Crystal; Case; Method; Remark; Result
niobium–tantalum neutral-atom pair in isolation; spin treatment: unrestricted, state: lowest found; scalar-relativistic Hartree-Fock; unlike r2SCAN's; "N↑ − N↓ at 0.35 Å separation 4; N↑ − N↓ at 1.5 Å separation 2; N↑ − N↓ at 1.8 Å separation 0.00"
nitrogen–thallium neutral-atom pair in isolation; spin treatment: unrestricted, state: lowest found; scalar-relativistic Hartree-Fock; unlike r2SCAN's; "N↑ − N↓ at 1.5 Å separation 2; N↑ − N↓ at 1.6 Å separation 2"
rhodium–silver neutral-atom pair in isolation; spin treatment: unrestricted, state: lowest found; scalar-relativistic r2SCAN; -; "N↑ − N↓ at 0.9 Å separation 2; N↑ − N↓ at 1 Å separation 2; N↑ − N↓ at 1.1 Å separation 4; N↑ − N↓ at 1.3 Å separation 2; N↑ − N↓ at 1.4 Å separation 0.00; N↑ − N↓ at 1.5 Å separation 0.00"
an isolated pair of neutral Ar and As atoms; lowest electronic state found, spin-unrestricted; scalar-relativistic CCSD(T); unlike r2SCAN's; N↑ − N↓ at 0.8 Å separation 1
gallium–bismuth neutral-atom pair in isolation; spin treatment: unrestricted, state: lowest found; scalar-relativistic ωB97M-V; unlike r2SCAN's; "N↑ − N↓ at 0.4 Å separation 2; N↑ − N↓ at 0.45 Å separation 2; N↑ − N↓ at 0.5 Å separation 2; N↑ − N↓ at 0.6 Å separation 0.00"
pair of neutral Pt atoms in vacuum; spin treatment: unrestricted, state: lowest found; scalar-relativistic Hartree-Fock; unlike r2SCAN's; "N↑ − N↓ at 1.3 Å separation 4; N↑ − N↓ at 1.4 Å separation 4; N↑ − N↓ at 1.8 Å separation 4"
an isolated pair of neutral Te and Ir atoms; lowest electronic state found, spin-unrestricted; scalar-relativistic r2SCAN; -; "N↑ − N↓ at 1 Å separation 1; N↑ − N↓ at 1.1 Å separation 1; N↑ − N↓ at 1.2 Å separation 1; N↑ − N↓ at 1.3 Å separation 3; N↑ − N↓ at 1.4 Å separation 1; N↑ − N↓ at 1.5 Å separation 1"
scandium–hafnium neutral-atom pair in isolation; spin treatment: unrestricted, state: lowest found; scalar-relativistic LDA; unlike r2SCAN's; N↑ − N↓ at 0.9 Å separation 1
sodium–phosphorus neutral-atom pair in isolation; spin treatment: unrestricted, state: lowest found; scalar-relativistic r2SCAN; -; "N↑ − N↓ at 1.8 Å separation 2; N↑ − N↓ at 2 Å separation 2; N↑ − N↓ at 2.2 Å separation 2; N↑ − N↓ at 2.4 Å separation 2"
argon–manganese neutral-atom pair in isolation; spin treatment: unrestricted, state: lowest found; scalar-relativistic r2SCAN; -; "N↑ − N↓ at 3 Å separation 5; N↑ − N↓ at 3.25 Å separation 5; N↑ − N↓ at 3.5 Å separation 5"
iron–iodine neutral-atom pair in isolation; spin treatment: unrestricted, state: lowest found; scalar-relativistic CCSD(T); "less sure, as one determinant describes the pair poorly; unlike r2SCAN's"; N↑ − N↓ at 1.2 Å separation 1
beryllium–copper neutral-atom pair in isolation; spin treatment: unrestricted, state: lowest found; scalar-relativistic r2SCAN; -; "N↑ − N↓ at 0.8 Å separation 1; N↑ − N↓ at 0.9 Å separation 1; N↑ − N↓ at 1 Å separation 1; N↑ − N↓ at 1.1 Å separation 1; N↑ − N↓ at 1.2 Å separation 1; N↑ − N↓ at 1.3 Å separation 1"
xenon–osmium neutral-atom pair in isolation; spin treatment: unrestricted, state: lowest found; scalar-relativistic PBE0; unlike r2SCAN's; N↑ − N↓ at 2.2 Å separation 2
an isolated pair of neutral S and Cl atoms; lowest electronic state found, spin-unrestricted; scalar-relativistic LDA; unlike r2SCAN's; N↑ − N↓ at 0.7 Å separation 1
zirconium–ruthenium neutral-atom pair in isolation; spin treatment: unrestricted, state: lowest found; scalar-relativistic ωB97M-V; unlike r2SCAN's; "N↑ − N↓ at 0.5 Å separation 0.00; N↑ − N↓ at 0.6 Å separation 0.00; N↑ − N↓ at 0.7 Å separation 0.00"
oxygen–hafnium neutral-atom pair in isolation; spin treatment: unrestricted, state: lowest found; scalar-relativistic PBE0; unlike r2SCAN's; "N↑ − N↓ at 0.4 Å separation 0.00; N↑ − N↓ at 0.6 Å separation 2; N↑ − N↓ at 0.7 Å separation 2; N↑ − N↓ at 0.8 Å separation 2"
pair of neutral Hg atoms in vacuum; spin treatment: unrestricted, state: lowest found; scalar-relativistic r2SCAN; -; N↑ − N↓ at 3 Å separation 0.00
yttrium–bismuth neutral-atom pair in isolation; spin treatment: unrestricted, state: lowest found; scalar-relativistic CCSD(T); unlike r2SCAN's; "N↑ − N↓ at 1.5 Å separation 0.00; N↑ − N↓ at 1.6 Å separation 0.00"
hydrogen–manganese neutral-atom pair in isolation; spin treatment: unrestricted, state: lowest found; scalar-relativistic Hartree-Fock; unlike r2SCAN's; "N↑ − N↓ at 1.2 Å separation 6; N↑ − N↓ at 1.3 Å separation 6"
lithium–bismuth neutral-atom pair in isolation; spin treatment: unrestricted, state: lowest found; scalar-relativistic CCSD(T); unlike r2SCAN's; N↑ − N↓ at 1.6 Å separation 0.00
ruthenium–iridium neutral-atom pair in isolation; spin treatment: unrestricted, state: lowest found; scalar-relativistic CCSD(T); unlike r2SCAN's; N↑ − N↓ at 1 Å separation 5
helium–lanthanum neutral-atom pair in isolation; spin treatment: unrestricted, state: lowest found; scalar-relativistic ωB97M-V; unlike r2SCAN's; "N↑ − N↓ at 2.4 Å separation 1; N↑ − N↓ at 2.6 Å separation 1; N↑ − N↓ at 2.8 Å separation 1; N↑ − N↓ at 3 Å separation 1; N↑ − N↓ at 3.25 Å separation 1"
an isolated pair of neutral Rb and Ru atoms; lowest electronic state found, spin-unrestricted; scalar-relativistic r2SCAN; -; "N↑ − N↓ at 0.8 Å separation 1; N↑ − N↓ at 0.9 Å separation 1; N↑ − N↓ at 1 Å separation 1; N↑ − N↓ at 1.1 Å separation 1; N↑ − N↓ at 1.2 Å separation 1; N↑ − N↓ at 1.3 Å separation 1"
an isolated pair of neutral Al and Fe atoms; lowest electronic state found, spin-unrestricted; scalar-relativistic MP2; unlike r2SCAN's; "N↑ − N↓ at 1.4 Å separation 1; N↑ − N↓ at 1.5 Å separation 5"